Calculated properties

formula & method & remark & bond dissociation energy at 0 K [eV] \\
\hline
gas-phase Se(OH)2 fragmentation yielding Se(OH) and OH & CCSD(T)//ωB97X-D3(BJ) & not checked against measurements & 2.90 \\